Computed values

CaZn2GaAl [I-4m2] was studied in GGA-PBEsol, where its density of states within about 0.4 eV of the Fermi energy equals 0.343 states/eV per atom.

Within r²SCAN, Zr3IrNi2Zn3 [P-62m] is found to have a density of states within about 0.4 eV of the Fermi energy of 0.673 states/eV per atom.

Within GGA-PBEsol, Al8C3N4 [R-3m] is found to have a density of states within about 0.4 eV of the Fermi energy of 0.093 states/eV per atom.

Ta at the Hf position (TaHf) (15-fold site) in Hf5Ge3 [P63/mcm] (sublattice concentration 1/20) was studied in rev-vdW-DF2, where its density of states within about 0.4 eV of the Fermi energy equals 0.523 states/eV per atom.